With DFT-PBEsol, we obtain for a V<sub>Co</sub><sup>0</sup> center in CoAuIn<sub>3</sub> (space group P3m1) (30-atom simulation cell, with respect to the elemental phases) an energy of formation of 0.08 eV.
Calculations on Sr<sub>4</sub>Ir<sub>2</sub>CdIn<sub>3</sub> (space group Cm) with DFT-r2SCAN yield a density of 6.861 g/cm^3, an avg. NN distance r<sub>NN</sub> of 2.913 Å, a lattice parameter β (conventional cell) of 114.0 deg, an average distance from Cd to its 2 nearest neighbors of 2.764 Å and an average distance from In to its 2 nearest neighbors of 2.816 Å.